Simulation summary

Q: What does HSE06 give for Co10FeNi in Pmm2, orthorhombic (remark: doubtful: the cell isn't fully relaxed)?
A: The total magnetic moment per atom is 2.0 μB/atom.

Q: What does PBEsol+SOC give for Sb4MnSe8 in R-3m?
A: The total magnetic moment per atom is 0.3 μB/atom.

Task: estimate the PBEsol result for BaCo2Ge in P6_3/mmc, hexagonal.
Answer: total magnetic moment per atom 0.6 μB/atom

Q: What does r2SCAN give for Y4FeRuCo2 in Pm (+1.5% biaxial strain in the (010) plane)?
A: The total magnetic moment per atom is 0.4 μB/atom.

Q: What does r2SCAN give for CuEuFS in P4/nmm, tetragonal (+2% uniaxial deformation along [001])?
A: The total magnetic moment per atom is 1.8 μB/atom.

Task: estimate the PBEsol result for Cu6MnNi5 in Immm, orthorhombic.
Answer: total magnetic moment per atom 0.4 μB/atom

Task: estimate the r2SCAN result for AuGd3In3Pt2 in P-62m, hexagonal.
Answer: total magnetic moment per atom 2.4 μB/atom

Task: estimate the r2SCAN result for ordered TiCo2In0.5Al0.5 in P4/mmm, tetragonal (remark: doubtful).
Answer: total magnetic moment per atom 0.3 μB/atom

Task: estimate the r2SCAN-L result for Al3CoMn2 in P4/mmm, tetragonal ((001) plane strained biaxially by -3%).
Answer: total magnetic moment per atom 0.8 μB/atom

Task: estimate the r2SCAN result for CoFe10Pd in P-1, triclinic.
Answer: total magnetic moment per atom 2.5 μB/atom

Task: estimate the PBEsol result for Ag8V in I4/mmm, tetragonal (alternating spin-up and spin-down (001) planes).
Answer: total magnetic moment per atom 0.0 μB/atom

Q: What does HSE06 give for BaCo2Si in P6_3/mmc, hexagonal ((0001) plane strained biaxially by -2.4%)?
A: The total magnetic moment per atom is 0.8 μB/atom.

Q: What does PBEsol+U give for LaMn2NSi in Cmcm, orthorhombic?
A: The total magnetic moment per atom is 0.0 μB/atom.

Q: What does PBEsol+U give for CuGaMnS3 in P1, triclinic (parallel spin alignment)?
A: The total magnetic moment per atom is 0.8 μB/atom.

Task: estimate the GAM result for CoNi3Cu4 in I4/mmm (at 15 GPa).
Answer: total magnetic moment per atom 0.3 μB/atom

Task: estimate the r2SCAN result for FePt5 in P4/mmm, tetragonal.
Answer: total magnetic moment per atom 0.9 μB/atom